Simulation summary

Within r2SCAN+rVV10//rev-vdW-DF2, the decomposition step of surface-bound cyclic CH(O)CH<sub>2</sub>CHCHCHCH to cyclic CH(O)CHCHCHCHCH plus adsorbed H on Rh(111) (remark: the same calculation in rev-vdW-DF2 missed its lab check; the saddle is mainly another motion than the bond's breaking; the slab's lower magnetic state isn't used) is found to have an intrinsic activation energy of the surface step, from the adsorbed reactant of 0.44 eV.
HCOOH* dissociation into HCO* and OH* on Br-precovered Mo(110) (5.3 Br/nm²) (1.12 nm² of surface per periodic cell) was studied in r2SCAN+rVV10//rev-vdW-DF2 (remark: the same calculation in rev-vdW-DF2 missed its lab check on clean surfaces' barriers; the layer rearranges into a higher form than its reference, and a lower one may exist), where its intrinsic activation energy of the surface step, from the adsorbed reactant equals 0.28 eV, its E<sub>TS</sub> − E(separately adsorbed products) equals 1.78 eV and its E<sub>TS</sub>(covered) − E<sub>TS</sub>(clean), both relative to the gas phase equals 0.63 eV.
Within optB88-vdW//rev-vdW-DF2, the reaction SiBr2CH3* → SiBrCH3* + Br* on W(110) (remark: the same calculation in rev-vdW-DF2 missed its lab check; further bonds break past the saddle; the top lies below the separated reactants or products) is found to have an intrinsic activation energy of the surface step, from the adsorbed reactant of 1.69 eV.
Within rev-vdW-DF2, the reaction SiH2Cl2* → SiHCl2* + H* on Ni/Si-terminated NiSi(111) (remark: this method missed its lab check) is found to have an intrinsic activation energy of the surface step, from the adsorbed reactant of 0.18 eV and a saddle-point energy with respect to the gaseous reactant of -0.22 eV.